compound	symmetry	functional	electrons per atom (filled shells, Au 5d)	band centre from the valence band top (filled shells, Au 5d) [eV]	electrons per atom (filled shells, Sc 3d)	band centre from the valence band top (filled shells, Sc 3d) [eV]	electrons per atom (filled shells, Te 5s)	band centre from the valence band top (filled shells, Te 5s) [eV]
AuScTe2	P2_1/c, No. 14	r2SCAN+rVV10	9.7	-4.81	1.8	-2.35	1.9	-11.08